{"formula": "Sc4Rh8TlInAl2", "sg": "I4/mmm, No. 139", "xc": "DFT (r2SCAN)", "theoretical VBM–CBM gap [eV]": 0.00}
{"formula": "Ag8Cu", "sg": "P-1, No. 2", "case": "(001)-oriented surface, 6.1 Å film", "xc": "DFT (PBEsol)", "specific surface energy [J/m²]": 1.23}
{"formula": "Cr3Fe", "sg": "R-3m, No. 166", "case": "(0001)-oriented surface, 4.0 Å film", "xc": "DFT (PBEsol)", "specific surface energy [J/m²]": 3.45}
{"formula": "LiTlZnSe2", "sg": "C2/m, No. 12", "case": "(010)-oriented surface, 6.2 Å film", "xc": "hybrid DFT (HSE06)", "specific surface energy [J/m²]": 0.32}
{"formula": "Sc5GaTe4", "sg": "I4/m, No. 87", "case": "(110)-oriented surface, 12.9 Å film", "xc": "r2SCAN+SOC", "theoretical VBM–CBM gap [eV]": 0.00}
{"formula": "Ti3IrO", "sg": "Cmcm", "case": "Ru substituting for Ir, 1 in 6", "xc": "hybrid DFT (HSE06)", "density of states within about 0.4 eV of the Fermi energy [states/eV per atom]": 0.431}
{"formula": "MgSe", "sg": "R3m, No. 160", "case": "iodine dopant on a selenium site (ISe) (site 3 of 3), 1 in 12", "xc": "DFT (LDA)", "remark": "doubtful", "total spin moment per cell [μ_B]": 0.000, "max. atomic spin moment ms [μ_B]": 0.000}
{"formula": "LiHAlPO5", "sg": "P-1", "case": "Ge substituting for P, 1 in 4", "xc": "DFT (r2SCAN)", "total spin moment per cell [μ_B]": 1, "max. atomic spin moment ms [μ_B]": 0.384}
{"formula": "Rb2PbTe2", "sg": "Ibam, No. 72", "xc": "DFT (r2SCAN)", "length of lattice vector a [Å]": 8.254, "cell length b [Å]": 14.90, "c [Å]": 7.666}
{"formula": "BSiPN4", "sg": "R3", "case": "neutral Si-on-P antisite, 49-atom cell, from the pure elements", "xc": "DFT (PBEsol)", "formation enthalpy [eV]": 0.54}
{"formula": "YAu2In", "case": "(110) thin film, about 7 Å thick, with Ag for the outermost Au", "xc": "hybrid DFT (HSE06)", "density of states within about 0.2 eV of the Fermi energy [states/eV per atom]": 0.526}
{"formula": "Zr2Sn3PtSe6Te6", "sg": "Cm, No. 8", "xc": "rVV10", "volume per atom [Å^3/atom]": 28.5}
{"formula": "HfZr2TaN4", "sg": "P3m1", "xc": "DFT (r2SCAN)", "length of lattice vector a [Å]": 3.110, "c [Å]": 11.01}
{"formula": "Ge15C", "sg": "P1, No. 1", "xc": "DFT (r2SCAN)", "length of lattice vector a [Å]": 3.923, "cell length b [Å]": 8.754, "c [Å]": 10.38}
{"formula": "NbCoGe", "sg": "F-43m", "case": "(110) surface, 18.0 Å film", "xc": "DFT (PBEsol)", "remark": "doubtful: the gap is so narrow that the bands may be crossed or inverted", "theoretical VBM–CBM gap [eV]": 0.05}
{"formula": "Nb2WS4Se2", "case": "phosphorus dopant on a selenium site (PSe) in a sheet, 1 in 8", "xc": "DFT (r2SCAN)", "substitution energy E_sub [eV]": 1.53}